tetragonal Y₂ScInN₄ (space group P4/mmm) ((001) plane strained biaxially by -1.5%) was studied in M06-2X, where its theoretical band gap equals 4.11 eV. tetragonal LaCuAl₂Ga (space group I4mm) ((001) plane strained biaxially by +1.5%) was studied in DFT (LDA), where its theoretical band gap equals 0.00 eV. Within MGGAC, orthorhombic PbCd₂S₃ (space group Imm2) (+1.5% strain applied along the [001] axis) is found to have a theoretical band gap of 2.12 eV. monoclinic Hg₃AsClI₂ (space group Pm) was studied in DFT-HSE06, where its theoretical band gap equals 1.08 eV. Within vdW-DF-cx, NaCuInGaTe4 (space group I-4) is found to have a theoretical band gap of 0.39 eV. Within DFT-HSE06, KIrTe2 (space group P-3m1) is found to have a theoretical band gap of 1.56 eV. Within DFT-HSE06, rhombohedral Na₂TaBiO₆ (space group R3) ((0001) plane strained biaxially by -0.8%) is found to have a theoretical band gap of 2.83 eV. Within DFT-HSE06, CaAuInGa (space group C2/m) (at 3 GPa) is found to have a theoretical band gap of 0.00 eV. tetragonal Cs₂Li₄Br₅Cl (space group I-42m) was studied in DFT-r2SCAN, where its theoretical band gap equals 5.38 eV. Within DFT-HSE06, cubic FrCsTiCl₆ (space group F-43m) is found to have a theoretical band gap of 3.70 eV. Within HSE06+D3(BJ), monoclinic Y₄O₄I₃Br (space group Cm) is found to have a theoretical band gap of 4.10 eV. Within HSEsol, K3O4F (space group I4/mmm) is found to have a theoretical band gap of 0.00 eV. AlB2P3 (space group P3m1) (at 12 GPa) was studied in PBE0-1/3 (remark: doubtful: the step to a band edge, which was taken from another method's bands, may not hold here), where its theoretical band gap equals 1.48 eV. tetragonal TaVWRu (space group P4mm) was studied in rev-vdW-DF2, where its theoretical band gap equals 0.00 eV. Within BLYP, orthorhombic Y₂NiAg (space group Amm2) is found to have a theoretical band gap of 0.00 eV. Within HSEsol+SOC, Mg3Zr2TiN6 (space group C2/m) is found to have a theoretical band gap of 1.71 eV. Within DFT-HSE06, monoclinic Ba₄FeCoO₆ (space group C2/m) is found to have a theoretical band gap of 1.93 eV. Within DD-RSH-CAM, solid hydrogen peroxide (HO) (pressure: 4 GPa) is found to have a theoretical band gap of 10.98 eV. Within GW (G0W0 from r²SCAN), rhombohedral Y₂Ga₂AlN₅ (space group R-3m) is found to have a theoretical band gap of 1.77 eV. tetragonal Rb₂Li₂OBr₂ (space group I4/mmm) was studied in BLYP+D3, where its theoretical band gap equals 2.09 eV. Within DFT-HSE06, rhombohedral Pb₄SSe₂Te (space group R3m) (pressure: 6 GPa) is found to have a theoretical band gap of 0.50 eV. Within DFT-HSE06, TiNiCuIn (space group F-43m) is found to have a theoretical band gap of 0.00 eV. Within DFT-HSE06, orthorhombic TaNb₂Mo₃ (space group Cmmm) is found to have a theoretical band gap of 0.00 eV. V6AlGa (space group Pm-3) (on the lattice of V6AlSn) was studied in DFT-HSE06, where its theoretical band gap equals 0.00 eV.